Within PBEsol ΔSCF on r2SCAN geometries, F on O's site next to a vacancy of O in cubic Sc2O3 [Ia-3] (charge +1, atom: Sc with 4 O at 2.03 to 2.15 Å and 1 F at 2.27 Å, 2.0 Å from the defect) (remark: such values missed their lab check, which had only other elements; less sure, as charge may have moved towards the hole) is found to have a Sc 2p XPS chemical shift vs. the equivalent site in the defect-free crystal of -0.34 eV and a Sc 2p core-level shift with respect to the site-averaged pristine bulk value of -0.36 eV.